Computed values

hydrogenated amorphous silicon carbon nitride (SiCN:H) with 21 at.% H (model composition Si46N32C26H28), one Kr atom, at the diffusion bottleneck of one supercell, ring containing 11 Si, 5 C and 6 N, centred 1.73 Å from the nearest atom of the undistorted network, closest approach Kr···H 2.34 Å; r2SCAN+rVV10 (remark: not checked against measurements; the glass is a bond-switching model); permeation barrier (highest point on the lowest-barrier path through the glass, relative to the free gas): 1.13 eV; change in the permeation barrier due to zero-point motion: 0.01 eV
Cl/Ge(111), reaction SiH4(g) + Cl* → SiH3* + HCl(g) (exchange with a surface group; the two bonds swap partners) at a surface Ge atom, surface supercell of 1.25 nm²; rev-vdW-DF2//r2SCAN+rVV10 (remark: not checked against measurements); ΔE‡ (from the adsorbed state): 2.27 eV; apparent barrier referenced to separated reactants: 2.14 eV; Ea,rev (from adsorbed products): 2.18 eV; max(Ej − Ei) over all states i and later states j of the reaction path, including the desorbed state: 2.27 eV
a-SiO2 terminated by OH at an areal density of 4.1 nm⁻², band of the twist of CH2 bonded to C and Si (mixed with the rock of CH3 bonded to C; the lower in wavenumber of 2 such; one mode per cell) at the reacting site after the step O-H* + Si(nPr)Cl3 → O-Si(nPr)Cl2* + HCl, simulation cell of 1.5 nm²; rev-vdW-DF2 (remark: not checked against measurements; one small patch, and a learned potential made the glass; the product may have lower forms); out-of-plane IR intensity per cell: 7.9 km/mol
Si3H8(a) + Cl(a) → SiH3SiH2SiH2(a) + HCl(a) on Mo3Si(110) (Si-terminated); RPBE//rev-vdW-DF2; ΔE‡ from the separately adsorbed reactants: 1.21 eV
amorphous In-Ga-Zn oxide (In:Ga:Zn = 4:2:3), Zn atom (bonded to 4 O; 3.44 Å from the defect) at interstitial H (charge +1; as a hydroxyl; nearest metals Zn at 2.5 Å, In at 2.6 Å, In at 2.9 Å, In at 3.1 Å and Ga at 3.2 Å); LAK on r2SCAN geometries (remark: such values missed their lab check; a learned potential made the glass); zinc-67 quadrupolar coupling C_Q: -15.0 MHz
m-hafnium oxide, H–H defect pair (H_i–H_i), charge +1, spin 1/2, about C1 symmetry, nucleus: Hf with 7 O at 2.03 to 2.28 Å, 3.55 Å from the atom with the most spin; PBEsol on HSE06 geometries (remark: hardly checked against measurements for such a metal; this charge is never the stable one; the orbital term is left out, and may be large; the isotropic part lacks core polarization); isotropic component of the ¹⁷⁷Hf hyperfine tensor: 10.4 MHz; ¹⁷⁷Hf anisotropic hyperfine parameter b (A∥ = a + 2b): -0.44 MHz
a regular Al-O bond near the interface of amorphous Al2O3 on amorphous InGaZn4O7, 2.9 Å into the amorphous Al2O3 from interface 1, total charge 0, reaction: Al-O + H2 → Al-H + H-O; r2SCAN (remark: one path at one site in one model; the reactants have a lower arrangement; not checked against measurements); ETS − EIS: 0.12 eV; total-energy change from initial to final state: -0.01 eV
a-InGaZnO (In:Ga:Zn = 1:3:2), O vacancy (charge +1; the missing O was bonded to 2 Ga and 1 Zn; nearest metals Ga at 1.8 Å, Ga at 1.9 Å, Zn at 2.7 Å, Ga at 3.5 Å and Zn at 3.6 Å); r2SCAN (remark: not checked against measurements; a learned potential made the glass; this form is never the stable one in HSE06); second-moment width √M2 of the full In, Ga and H ESR hyperfine envelope: 50.7 mT; overall ESR hyperfine broadening from In, Ga and H nuclei (standard deviation σ, single dominant nucleus excluded): 33.6 mT; spin delocalization (participation ratio, fraction of the ~170-atom cell): 0.048
cubic SrTiO3 (Pm-3m), P on Ti's site, in the growth that favours it most, with chemical potentials relative to the elements of -0.18 eV for P and -2.47 eV for Ti; r2SCAN with HSE06 band edges (remark: not checked against measurements); energy of formation for net charge +1 with the electron chemical potential at the VBM: -0.20 eV; formation energy with the Fermi level at midgap: 1.46 eV
adsorbed cyclo[C(C(C)(CH3))CHCHC(CO)CHCH] on the Ru(10-11) surface; RPBE//rev-vdW-DF2 (remark: the same calculation in rev-vdW-DF2 missed its lab check); formation energy (gas-phase references: CH4, H2O, H2): 11.64 eV
3-layer stack of WSi2N4 in AbBcBbA BcCaCcB CaAbAaC stacking, stacking sequence read from the bottom up, capital letters denote anions; HSE06-D3(BJ) on r2SCAN+rVV10 geometries (remark: not checked against measurements); Δφ (electrostatic potential in vacuum, above minus below): 259.0 mV; out-of-plane 2D polarisation (positive upwards): 2.293 pC/m
gas-phase reaction ZrPh(OMe)3 → Zr(OMe)3 + Ph; a collision-limit estimate on PBE0-D3(BJ) (remark: not checked against measurements); log10 of the upper limit to the high-pressure-limit rate constant (s⁻¹) at 200 °C: -16.8; log10 of the upper limit to the high-pressure-limit rate constant (s⁻¹) at 300 °C: -10.5; log10 of the upper limit to the high-pressure-limit rate constant (s⁻¹) at 400 °C: -6.0